compound  space group  functional  result
RbKNa2Br4  P2/m  r2SCAN + SOC  valence-band spin-splitting energy 0.00 meV; VB spin-splitting coefficient α 0.00 eV Å; SOC-induced conduction-band spin splitting 0.00 meV; k-linear conduction-band spin-splitting coefficient 0.00 eV Å
MnCrVO₄ (manganese chromium vanadium oxide)  Imma, #74  r2SCAN+U shifted to the HSE06 gap  refractive index n along [100] at λ = 589 nm 2.30; index of refraction along b at a wavelength of 589 nm 2.15; n (E ∥ c, λ = 589 nm) 2.12